| formula | case | functional | remark | initial-state gallium 1s core-electron binding energy minus its mean value in the film without defects [eV] | initial-state ΔBE(Ga 1s) vs. the same atom without the defect [eV] |
|---|---|---|---|---|---|
| InGaZnO$_4$ (amorphous, quench rate = 3 K/ps) | Ga atom (bonded to 4 O; 3.72 Å from the defect) at an O vacancy (charge 0; the missing O was bonded to 1 Ga and 2 Zn; nearest metals Ga at 1.4 Å, Zn at 1.8 Å, Zn at 1.9 Å, Ga at 2.9 Å and Ga at 3.0 Å) | r2SCAN | not checked against measurements; a learned potential made the glass; with the core hole its sign may differ | -0.07 | -0.01 |